Relaxed structures from a DFT study of the gas-phase oxidative addition Rh(CH2CHCH2)(CO)2 + N2H4 → Rh(CH2CHCH2)(NH2)2(CO)2

They can include metastable forms and fragments. Learned potentials proposed many of the starting structures.

A free molecule (5 C, 9 H, 2 N, 2 O and 1 Rh atoms, singlet), relaxed in ωB97X-D3(BJ):
19
pbc="F F F"
Rh 0.227 -0.074 0.354
C -1.391 0.94 -0.656
H -1.861 1.818 -0.205
H -0.959 1.063 -1.651
C -1.874 -0.341 -0.258
H -2.586 -0.381 0.576
C -1.221 -1.531 -0.606
H -0.719 -1.617 -1.57
H -1.527 -2.456 -0.11
C -0.439 0.24 2.165
O -0.74 0.51 3.223
C 1.64 -1.287 0.867
O 2.499 -1.989 1.104
N 1.325 1.623 0.821
H 0.983 2.352 0.199
H 2.279 1.455 0.513
N 1.044 -0.093 -1.528
H 1.622 -0.917 -1.679
H 1.699 0.685 -1.558
